Within PBEsol, orthorhombic Pd₂PtGe₂ (space group Cmc2₁) is found to have a min. optical phonon freq. at Γ (imag. as negative) of 38.87 1/cm. monoclinic HfZr₂S₃Se₃ (space group Cm) was studied in PET-OMat-S+D3(BJ) (machine-learned potential), where its min. optical phonon freq. at Γ (imag. as negative) equals 58.80 1/cm. hexagonal Hf₅In (space group P-62m) was studied in PBEsol, where its min. optical phonon freq. at Γ (imag. as negative) equals 75.56 1/cm. orthorhombic NbVN₂ (space group Imm2) was studied in MACE-MPA-0 (machine-learned potential), where its min. optical phonon freq. at Γ (imag. as negative) equals 201.1 1/cm. Within PBEsol, tetragonal SrScAs (space group P4/nmm) is found to have a min. optical phonon freq. at Γ (imag. as negative) of 76.85 1/cm. Within PBEsol, CsHg2InSe4 (space group I222) is found to have a min. optical phonon freq. at Γ (imag. as negative) of 21.97 1/cm. tetragonal Au₄Cu₄Sn (space group I4/m) was studied in PET-OMAD-S (machine-learned potential) (remark: doubtful: it relaxed to a cell whose proportions differ from the given one's by over 8%), where its min. optical phonon freq. at Γ (imag. as negative) equals 31.79 1/cm. tetragonal RuRh₄Pt₄ (space group I4/mmm) was studied in PBEsol, where its min. optical phonon freq. at Γ (imag. as negative) equals 106.9 1/cm.